| Compound | Space group | Case | Theory | Superconducting temperature by anisotropic Eliashberg theory in r2SCAN, with any correction for spin-orbit coupling [K] |
|---|---|---|---|---|
| Ti2Pd3 | Cmcm | - | anisotropic Eliashberg theory in r2SCAN | 0.3 |
| rock-salt CTi | No. 225 | spin-orbit: if heavy | anisotropic Eliashberg theory in r2SCAN | 0.0 |
| S4Y5Zn | No. 87 | - | anisotropic Eliashberg theory in r2SCAN | 0.0 |
| Al2N3Ti5 | No. 166 | - | anisotropic Eliashberg theory in r2SCAN | 3.4 |
| Nb5GeB2 | I4/mcm | spin-orbit: if heavy | anisotropic Eliashberg theory in r2SCAN | 0.0 |
| GeScSi | No. 63 | - | anisotropic Eliashberg theory in r2SCAN | 0.6 |
| Al2PdSr2 | No. 15 | - | anisotropic Eliashberg theory in r2SCAN | 0.4 |
| In6La5Sr | No. 71 | - | anisotropic Eliashberg theory in r2SCAN | 0.3 |
| SSc2Se | No. 166 | - | anisotropic Eliashberg theory in r2SCAN | 1.4 |
| Ga4LaLi2 | No. 166 | - | anisotropic Eliashberg theory in r2SCAN | 0.1 |
| Pd3S4 | No. 227 | - | anisotropic Eliashberg theory in r2SCAN | 0.0 |
| Al2Mo3Si4 | No. 5 | - | anisotropic Eliashberg theory in r2SCAN | 0.9 |
| LiNi4Si | No. 65 | - | anisotropic Eliashberg theory in r2SCAN | 0.0 |
| AlLa | No. 63 | - | anisotropic Eliashberg theory in r2SCAN | 0.0 |
| C2NbZr | No. 166 | - | anisotropic Eliashberg theory in r2SCAN | 6.9 |
| Si2Zr | No. 63 | - | anisotropic Eliashberg theory in r2SCAN | 0.0 |